Calculated properties

RPBE//r²SCAN+rVV10 run on 4H-SiC(0001):H (1 H per top Si), etch step (*C)SiF3 + HF(g) + H2O(g) → *CH + H2O(g) + SiF4(g) (HF breaking the last Si-C back bond, with H2O as the proton's relay; once the site has reacted with 2 HF), 0.98 nm² cell (remark: not checked against measurements; may include the relief of strain in an etched pit; on the hexagonally stacked one of this polytype's two terraces) finished: reaction energy (from the separated reactants to the separated products) = -3.70 eV, reaction energy (from the separated reactants to the adsorbed products, before desorption) = -3.65 eV, desorption energy of both gaseous products = -0.06 eV
r²SCAN run on Cu substituting for Mo at the coincidence interface of tetragonal MoSi2(110) with β-Si3N4(0001), one solute atom per 0.53 nm², matched at 3:1 surface cells, rotated by 29.9°, Si3N4 strained by 3.1% and 2.8% (remark: not checked against measurements; an idealized interface, with no sites tried inside the Si3N4) finished: segregation energy from a substitutional site in bulk MoSi2 (negative if bound) (most stable site) = -3.50 eV
r²SCAN on HSE06 geometries run on monoclinic Ga₂O₃, Ca_Ga-Be_Ga complex, charge -1, spin 1/2, on the Ga site with 4 O at a mean 1.84 Å and the Ga site with 6 O at a mean 2.00 Å, about C1 symmetry finished: net spin on all the Be atoms = -0.01 electrons, net spin on all the Ca atoms = 0.00 electrons, net spin on all the Ga atoms = -0.01 electrons, net spin on all the O atoms = 1.02 electrons
optB88-vdW//rev-vdW-DF2 run on reaction Si2Cl6* → 2 SiCl3* on Si-terminated C54-TiSi2(111) precovered with 3.3 (Cp) per nm², 1.82 nm² cell (remark: the same calculation in rev-vdW-DF2 missed its lab check on clean surfaces' barriers; only an estimate, as no saddle converged) finished: activation barrier from the adsorbed reactant = 2.21 eV, energy of the transition state relative to the gas-phase reactant = 1.40 eV
harmonic transition-state theory on RPBE//rev-vdW-DF2 run on MoI₂* + H* → MoI* + HI* over the Mo/Si-terminated (110) face of tetragonal MoSi₂ (remark: a lower path, on which other bonds change too, may exist) finished: log10 of the forward rate constant in s⁻¹ (200 °C, per site at unit coverages) = -7.6, log10 of the forward rate constant in s⁻¹ (300 °C, per site at unit coverages) = -4.0, log10 of the forward rate constant in s⁻¹ (400 °C, per site at unit coverages) = -1.5, log10 of the backward rate constant in s⁻¹ (300 °C, per site at unit coverages) = 11.1
r²SCAN+rVV10 run on germanium dangling bond back-bonded to three germanium atoms near the interface of HfO₂ with Ge(001), 0.7 Å into the Ge from interface 2, the lower (001) face of Ge against HfO2, total charge 0, reaction: Ge-H + H′2 → Ge-H′ + HH′ (remark: one path at one site in one model; an end point may not be fully relaxed; more than one step, with one saddle converged; not checked against measurements) finished: energy of the transition state relative to the neutral passivated site alone and H2 in the gas = 1.10 eV
rev-vdW-DF2 run on Re_2 cluster on Si(100)-(2×1) with H on both dimer atoms, one apiece, lowest form found, including any reaction with the surface (remark: the same calculation in r2SCAN+rVV10 missed its lab check; an atom lies within the surface; includes the cost of raising sunken adatoms to the surface; it reacts with the surface, and a lower structure may well be missing) finished: binding energy per atom against isolated adatoms (positive if bound) = 0.59 eV
HSE06 on r²SCAN geometries run on amorphous In-Ga-Zn-O (In:Ga:Zn = 1:3:6), Ga atom (bonded to 4 O; 3.94 Å from the defect) at an O vacancy (charge +2; the missing O was bonded to 2 Ga and 1 Zn; nearest metals Ga at 1.6 Å, Ga at 2.0 Å, Zn at 2.4 Å, Ga at 3.3 Å and Zn at 3.3 Å) (remark: such values missed their lab check; a learned potential made the glass; includes a lasting rearrangement of the glass; the sign means little, as η is near 1) finished: quadrupole coupling C_Q of ⁷¹Ga = 14.6 MHz
HSE06 on r²SCAN geometries run on amorphous In-Zn oxide (In:Zn = 1:2), O atom (bonded to 3 In and 1 Zn; 3.19 Å from the defect) at an O vacancy (charge 0; the missing O was bonded to 1 In and 3 Zn; nearest metals Zn at 1.6 Å, In at 1.6 Å, Zn at 2.2 Å, Zn at 2.8 Å and In at 3.3 Å) (remark: such values missed their lab check; a learned potential made the glass; it may ionize in a larger cell; the sign means little, as η is near 1) finished: quadrupole coupling C_Q of ¹⁷O = 2.46 MHz
RPBE//rev-vdW-DF2 run on SiClOCH₃* → SiOCH₃* + Cl* on Si-terminated HfSi(210) (b < c < a) finished: activation barrier from the adsorbed reactant = 0.08 eV
r²SCAN run on interstitial N₂ molecule in amorphous In-Ga-Zn oxide (In:Ga:Zn = 5:1:6), at a site beside a void where it rests at charge 0 as an N2 molecule, with N bonded to no metal, and N bonded to no metal, Fermi level at the conduction band minimum, against N2 gas (remark: a learned potential made the glass; not checked against measurements; without dispersion; one site in one model; includes a lasting rearrangement of the glass) finished: formation energy (charge 0) = 0.92 eV
r²SCAN run on amorphous In-Ga-Zn-O (In:Ga:Zn = 3:2:1), In atom (bonded to 6 O; 3.42 Å from the defect) at interstitial H (charge +1; as a hydroxyl; nearest metals Ga at 2.4 Å, In at 2.5 Å, In at 2.8 Å, In at 2.9 Å and In at 3.0 Å) (remark: not checked against measurements; a learned potential made the glass; without the cell's charged background, about 0.2 eV higher per unit of positive charge; with the core hole its sign may differ) finished: initial-state In 1s binding-energy shift (relative to its element's mean in the defect-free film) = 0.11 eV, initial-state In 1s binding-energy shift (relative to the same atom without the defect) = 0.11 eV
r²SCAN run on amorphous In-Ga-O with In:Ga = 2:1, Ga atom (bonded to 4 O; 3.95 Å from the defect) at an O vacancy holding one H (charge +1; as H on metal; the missing O was bonded to 4 In; nearest metals In at 2.1 Å, In at 2.1 Å, In at 2.4 Å, In at 2.5 Å and Ga at 3.4 Å) (remark: not checked against measurements; a learned potential made the glass; without the cell's charged background, about 0.2 eV higher per unit of positive charge; with the core hole its sign may differ) finished: initial-state Ga 1s binding-energy shift (relative to its element's mean in the defect-free film) = -0.14 eV, initial-state Ga 1s binding-energy shift (relative to the same atom without the defect) = 0.35 eV
r²SCAN + Landauer transport run on 1/2[1 1̄ 1](3 1 0) antiphase boundary in CsCl-type OsAl (remark: this method missed its lab check on pure metals' clean boundaries) finished: specific resistance = 2.22 fΩ m², mean electron reflection probability = 74.3 %, Landauer conductance per area = 0.3353 ×10¹⁵ S/m²
r²SCAN on HSE06 geometries run on HfO2 [Pca21], Ti on Hf's site next to Zr on Hf's site, charge +1, spin 1/2, about C1 symmetry (remark: a lower, rearranged state exists; the electron may be partly the host's own) finished: net spin on all the Hf atoms = -0.02 electrons, net spin on all the O atoms = 1.05 electrons, net spin on all the Ti atoms = -0.03 electrons, net spin on all the Zr atoms = 0.00 electrons
ωB97M-V//r²SCAN+rVV10 run on SnF4(001), reaction SnBr2* + F* + SiBr4(g) → SnBr3* + SiFBr3(g) at a top Sn atom (originally bonded to 6 F), 1.65 nm² cell (remark: not checked against measurements; a state may be metastable) finished: reaction energy of the ligand's uptake = -0.14 eV